{"compound": "V at the coincidence interface of Mo(001) with TiN(001)", "system": "one solute atom per 0.79 nm², matched at 8:9 surface cells, rotated by 45°, TiN strained by -0.7% and -0.7%", "method": "r²SCAN", "remark": "not checked against measurements; an idealized interface, with no sites tried inside the TiN", "E_seg^FS, solute from a bulk substitutional site in Mo to the TiN fracture surface (negative = binding) [eV]": 3.20}